First-principles data

Q: What does HSE06 (relaxed in HSE06) give for the O₂ interstitial in amorphous InGaZnO₄ with a low mass density of 5.53 g cm⁻³ (site beside a cavity, triplet O₂ when q = 0, no metal–O bond at either end, n-type limit with E_F at the CBM, vs. O₂ gas) (remark: a learned potential made the glass; not checked against measurements, and a related check on crystals missed; without dispersion; one site in one model; includes a lasting rearrangement of the glass)?
A: The E_f (q = 0) is 0.49 eV and the E_f (q = -2) is -1.02 eV.

Task: estimate the RPBE//rev-vdW-DF2 result for Mo(N(CH3)2) adsorbed on Mo(110) precovered with 10.7 O per nm² (surface cell area 1.12 nm²) (remark: the same calculation in rev-vdW-DF2 missed its lab check on clean surfaces; the layer rearranges into a higher form than its reference, and a lower one may exist; the layer has a lower arrangement that the search missed).
Answer: E_form using solid Mo and CH₄, NH₃ and H₂ gases as references 3.45 eV and adsorption energy difference from the bare surface (positive if weaker) 0.57 eV

Q: What does rev-vdW-DF2 give for adsorbed cyclo-BBB on the (211) surface of rhodium (remark: this method missed its lab check)?
A: The ΔE_form (ref. BH₃(g) and H₂(g)) is -4.13 eV.

Task: estimate the HSE06 result for an interstitial O2 molecule in amorphous Ga-Zn oxide (Ga:Zn = 2:1) (at a site beside a void where it rests at charge 0 as a triplet O2 molecule, with O bonded to no metal, and O bonded to Zn at 2.49 Å, Fermi level at the conduction band minimum, against O2 gas) (remark: a learned potential made the glass; not checked against measurements, and a related check on crystals missed; without dispersion; one site in one model).
Answer: E_f (q = 0) 0.85 eV, E_f (q = -1) -0.81 eV and E_f (q = -2) -2.23 eV

Task: estimate the r²SCAN+rVV10//rev-vdW-DF2 result for Ni(tmeda) adsorbed on Ni-terminated δ-Ni2Si(100) (axes b < a < c) (tmeda: tetramethylethylenediamine) (remark: the same calculation in rev-vdW-DF2 missed its lab check).
Answer: E_form using solid Ni and CH₄, NH₃ and H₂ gases as references 3.77 eV

Q: What does rev-vdW-DF2 give for Si-terminated hexagonal MoSi₂(101̄1) with adsorbed SiBrN(CH₃)₂ (remark: this method missed its lab check)?
A: The formation energy with respect to gaseous CH₄, NH₃, SiH₄, HBr and H₂ is -0.97 eV.

Q: What does r²SCAN give for an N vacancy near the interface of Si4O5N2 on Si(001) (3.4 Å into the amorphous Si4O5N2 from interface 1, at a site bonded to 3 Si, Fermi level at the VBM of Si, against N2 molecules) (remark: one site in one model; the defect moves or rebonds away from this site; includes a wider rearrangement of the stack; not checked against measurements)?
A: The E_f (q = +1) is 2.88 eV.

Task: estimate the rev-vdW-DF2 result for CH3CH(CH3)NCCHNC(CH)CH3 adsorbed on Al/Co-terminated CoAl(110) (remark: this method missed its lab check; the program warned about an electronic state).
Answer: ΔE_form with CH₄, NH₃ and H₂ gases as the energy reference 6.40 eV

Task: estimate the rev-vdW-DF2 result for CHCHC* on mixed Ru/Si-terminated RuSi(110) (CsCl structure) (remark: this method missed its lab check).
Answer: ΔE_form (ref. CH₄(g) and H₂(g)) 3.82 eV

Q: What does DD-PBE0 give for fluorine interstitial (F_i) in amorphous In-Zn oxide with In:Zn = 2:1 (site of a threefold-coordinated fluoride anion at charge -1, F–In distances of 2.17, 2.19 and 2.50 Å, Fermi energy at the conduction band edge, with respect to ½F₂) (remark: a learned potential made the glass; not checked against measurements; one site in one model)?
A: The E_f (q = -1) is -2.79 eV.

Task: estimate the HSE06 result for an O vacancy in amorphous In2O3 (mean over 14 sites with 4 In around the O site, Fermi level at the conduction band minimum, against ½O2) (remark: a learned potential made the glass; not checked against measurements).
Answer: E_f (q = +2) 1.93 eV

Q: What does HSE06 give for interstitial H at the interfaces of SiO₂ with both polar surfaces of 4H-SiC (1.1 Å into the amorphous SiO2 from interface 2, the C face, (000-1), of 4H-SiC against SiO2, bonded to 1 O at charge +1, bonded to 1 O at charge -1, Fermi level at the VBM of 4H-SiC, against H2 molecules) (remark: one site in one model; its depth differs with its charge; not checked against measurements)?
A: The E_f (q = +1) is -1.17 eV.

Task: estimate the r²SCAN+rVV10//rev-vdW-DF2 result for AlH(N(CH3)3) adsorbed on Al-terminated γ-TiAl(110) (remark: the same calculation in rev-vdW-DF2 missed its lab check; the slab's lower magnetic state isn't used).
Answer: E_form using solid Al and CH₄, NH₃ and H₂ gases as references 1.46 eV

Task: estimate the rev-vdW-DF2 result for Ru(CH3C(O)CHC(CH2)O)(acac)(CO)2 adsorbed on Ru(0001) (acac: acetylacetonate) (remark: this method missed its lab check).
Answer: E_form using solid Ru and CH₄, H₂O and H₂ gases as references 10.51 eV

Task: estimate the HISS result for a single F-for-O substitution in an amorphous oxide with cation composition In:Ga:Zn = 5:1:6 (O site with d(O–Zn) = 1.99, 2.12 Å and d(O–In) = 2.05, 2.31 Å in the defect-free cell, ε_F at CBM, μ = ½E(F₂) and ½E(O₂)) (remark: a learned potential made the glass; not checked against measurements; one site in one model).
Answer: E_f (q = +1) -1.09 eV

Task: estimate the optB88-vdW//rev-vdW-DF2 result for Al(CH₂CHCH₂)* on Al/Ni-terminated NiAl(110) (remark: the same calculation in rev-vdW-DF2 missed its lab check).
Answer: reaction energy of formation from solid aluminum, gaseous CH₄ and gaseous H₂ 2.19 eV

Q: What does r²SCAN+rVV10//rev-vdW-DF2 give for HCO* on the N-terminated ε-TaN(101̄1) surface (remark: the same calculation in rev-vdW-DF2 missed its lab check)?
A: The ΔE_form with CH₄, H₂O and H₂ gases as the energy reference is -0.67 eV.

Task: estimate the r²SCAN+rVV10//rev-vdW-DF2 result for SiClOC(CH3)(CHC(CH3)(O)) adsorbed on Ni/Si-terminated NiSi(010) (axes b < a < c) (remark: the same calculation in rev-vdW-DF2 missed its lab check).
Answer: formation energy with respect to gaseous CH₄, H₂O, SiH₄, HCl and H₂ 1.12 eV

Task: estimate the r²SCAN result for interstitial F in amorphous In-Ga-Zn oxide (In:Ga:Zn = 2:1:1) (at a site where it rests at charge -1 as a fluoride ion, with F bonded to In at 2.14 Å, In at 2.22 Å, Fermi level at the conduction band minimum, against ½F2) (remark: a learned potential made the glass; not checked against measurements; one site in one model).
Answer: E_f (q = -1) -3.33 eV

Task: estimate the r²SCAN result for an O vacancy near the interface of GeO2 on Ge(001) (4.9 Å into the amorphous GeO2 from interface 2, at a site bonded to 2 Ge, Fermi level at the VBM of Ge, against O2 molecules) (remark: one site in one model; not converged with the cell's size; not checked against measurements).
Answer: E_f (q = +2) 3.92 eV and E_f (q = +1) 3.64 eV

Task: estimate the HISS result for oxygen interstitial (O_i) in amorphous Ga-Zn oxide with Ga:Zn = 5:1 (at a site where it rests at charge 0 as a peroxide ion, with O bonded to Ga at 1.89 Å, and O bonded to Ga at 1.93 Å, Ga at 1.96 Å, Fermi level at the conduction band minimum, against ½O2) (remark: a learned potential made the glass; not checked against measurements, and a related check on crystals missed; a single hole may be bound too weakly; one site in one model).
Answer: E_f (q = -1) -0.24 eV

Task: estimate the rev-vdW-DF2 result for Cp adsorbed on Co/Si-terminated CoSi2(110) (remark: this method missed its lab check).
Answer: ΔE_form (ref. CH₄(g) and H₂(g)) 4.89 eV

Q: What does optB88-vdW//rev-vdW-DF2 give for Ti(N(CH3)2)Cl adsorbed on Si-terminated C54-TiSi2(111) (remark: the same calculation in rev-vdW-DF2 missed its lab check)?
A: The formation energy E_f with respect to solid titanium and gaseous CH₄, NH₃, HCl and H₂ is -1.56 eV.

Task: estimate the DD-PBE0 result for an intact O₂ molecule in the interstitial space of amorphous In–Ga–Zn oxide (In/Ga/Zn = 1/3/2) (site beside a cavity, triplet O₂ when q = 0, no metal–O bond at either end, n-type limit with E_F at the CBM, vs. O₂ gas) (remark: a learned potential made the glass; not checked against measurements, and a related check on crystals missed; without dispersion; one site in one model).
Answer: E_f (q = 0) 0.81 eV, E_f (q = -1) 0.06 eV and E_f (q = -2) -0.85 eV

Q: What does r²SCAN give for oxygen interstitial (O_i) in amorphous In-Ga oxide with In:Ga = 2:1 (where, in charge state 0, a peroxide bond joins an O with 2.10 and 2.12 Å bonds to In and an O with 2.27 and 2.33 Å bonds to In, E_F at the conduction band bottom, referenced to half the energy of O₂) (remark: a learned potential made the glass; not checked against measurements, and a related check on crystals missed; one site in one model)?
A: The E_f (q = 0) is 1.04 eV and the E_f (q = -2) is -0.23 eV.

Q: What does r²SCAN+rVV10//rev-vdW-DF2 give for Cu(CF3C(O)CC(CF3)O)(cod) adsorbed on Cu(111) (cod: 1,5-cyclooctadiene) (remark: the same calculation in rev-vdW-DF2 missed its lab check; some starts fell apart, so it may be short-lived)?
A: The formation energy E_f with respect to solid copper and gaseous CH₄, H₂O, HF and H₂ is 18.63 eV.

Task: estimate the rev-vdW-DF2 result for CH* on Al/Rh-terminated RhAl(110) (remark: this method missed its lab check).
Answer: ΔE_form (ref. CH₄(g) and H₂(g)) 1.77 eV

Q: What does r²SCAN give for oxygen interstitial (O_i) in amorphous In-Zn oxide with In:Zn = 1:5 (at a site where it rests at charge 0 as a peroxide ion, with O bonded to Zn at 2.05 Å, In at 2.39 Å, and O bonded to Zn at 2.03 Å, Zn at 2.22 Å, Fermi level at the conduction band minimum, against ½O2) (remark: a learned potential made the glass; not checked against measurements, and a related check on crystals missed; a single hole may be bound too weakly; one site in one model)?
A: The E_f (q = -1) is 0.32 eV.

Q: What does optB88-vdW//rev-vdW-DF2 give for CF₃C(O)CCO on Ir(211) (remark: the same calculation in rev-vdW-DF2 missed its lab check)?
A: The formation energy (gas-phase reference states: H₂O, CH₄, HF, H₂) is 6.04 eV.

Task: estimate the HISS result for a V_S center near the BN (hexagonal)/MoS₂ (monolayer) interface (1.5 Å into the monolayer MoS2 from interface 2, at a site bonded to 3 Mo, Fermi level at the VBM of monolayer MoS2, against orthorhombic S8) (remark: one site in one model; not converged with the cell's size; a broken-symmetry spin state; not checked against measurements).
Answer: E_f (q = -1) 4.41 eV

Q: What does HSE06 give for an O vacancy near the interface of Al2O3 on Al0.25Ga0.75N(0001) (3.6 Å into the amorphous Al2O3 from interface 1, the Ga face, (0001), of Al0.25Ga0.75N against Al2O3, at a site bonded to 3 Al, Fermi level at the VBM of Al0.25Ga0.75N, against O2 molecules) (remark: one site in one model; includes a wider rearrangement of the stack; not converged with the cell's size; not checked against measurements)?
A: The E_f (q = +1) is 3.25 eV.

Q: What does optB88-vdW//rev-vdW-DF2 give for MoONCl₂(ads) on β-Mo₂N(001) (Mo/N-term.) (remark: the same calculation in rev-vdW-DF2 missed its lab check)?
A: The formation energy E_f with respect to solid molybdenum and gaseous HCl, NH₃, H₂O and H₂ is -4.98 eV.